First-principles data

Formula & Symmetry & Method & Elastic constant (C44) [GPa] & Elastic constant (C55) [GPa] & Elastic constant (C66) [GPa] & Elastic constant (C15) [GPa] & Elastic constant (C25) [GPa] & Elastic constant (C35) [GPa] \\
\hline
Fe3Pt7 & C2/m & r2SCAN & 106 & 77.6 & 92.4 & 24.0 & 5.4 & -22.8 \\